{"compound": "ordered PbSnMg0.5Cd0.5Se3", "space_group": "C2", "method": "rev-vdW-DF2", "remark": "doubtful: it includes the strain energy of another functional's geometry", "ΔE_mix vs. Imm2 PbSnCdSe3 and Imm2 PbSnMgSe3 [meV atom⁻¹]": -0.610}